Calculated properties

According to GGA-PBEsol, ordered PtAl$_{0.25}$Ga$_{0.75}$Ge in P$\bar{4}$3m (+2% uniaxial strain along [001], other dimensions held) has a minimum optical phonon frequency ω$_{min}$ at the Γ point (imaginary modes negative) of 80.32 cm⁻¹. At the N12 level, Ti$_2$MoAl$_3$ in Cmmm shows a DOS near E$_F$ (about ±0.2 eV) of 0.688 states/eV per atom. According to r²SCAN+rVV10, PbNb2O6 in C2/m (+3% biaxial strain in the (001) plane, other dimensions held) has an E$_{strain}$ of 21.00 meV atom⁻¹ and an average in-plane stress (tensile positive) of 7.227 GPa. According to GGA-PBEsol, ordered Mg$_2$In$_{0.5}$Ga$_{0.5}$PN$_4$ in Pm has a conduction-band effective mass of 0.30 m₀. At the GGA-PBEsol level, TaAu in Cmmm shows a DOS near E$_F$ (about ±0.4 eV) of 0.753 states/eV per atom. According to r²SCAN+SOC, ordered Ba$_{0.5}$Sr$_{0.5}$LaAu$_4$ in Immm has a computed VBM–CBM gap of 0.00 eV. According to r2SCAN meta-GGA, Al$_6$PAs$_5$ in C222 has a V/N of 22.4 Å3/atom. According to LDA+U, Cu3DyGa2 in P6/mmm, no. 191 (remark: doubtful: the cells may be in different spin or electronic states, so their differences needn't come from the stated change) has a magnetic moment of 0.73 μB/atom. At the MACE-MPA-0 (machine-learned potential) level, Rb$_2$K$_2$AuICl$_2$ in P2/m shows a transverse acoustic velocity v$_T$ in polycrystalline form of 1.399 km s⁻¹ and a Θ$_D$ (elastic) of 136.2 K. At the HSE06 hybrid DFT level, ordered In$_{0.75}$Al$_{0.25}$P$_{0.25}$As$_{0.75}$ in R3m shows a computed VBM–CBM gap of 1.05 eV. At the evGW0@r²SCAN level, Mg$_2$ScAl$_3$O$_8$ in R$\bar{3}$m shows a computed VBM–CBM gap of 7.56 eV. According to DFT-LDA, Ta$_2$MoGa in P4/mmm has a V/N of 15.9 Å3/atom. According to r2SCAN meta-GGA, VPtGe in P2$_1$/m has a shortest V nearest-neighbour distance of 2.602 Å and a longest V–neighbour distance in the first coordination sphere of 2.983 Å. According to HSE06+D3(BJ), Sc3AsS2Se4 in Cm (+2.25% uniaxial strain along [010], other dimensions held) has a minimum optical phonon frequency ω$_{min}$ at the Γ point (imaginary modes negative) of 67.45 cm⁻¹. According to r2SCAN meta-GGA, PtNi$_2$Si$_4$ in R$\bar{3}$m (at 9 GPa) has a V/N of 13.0 Å3/atom. According to DFT-LDA, MgSi$_4$ in I4/m has a DOS near E$_F$ (about ±0.2 eV) of 0.373 states/eV per atom.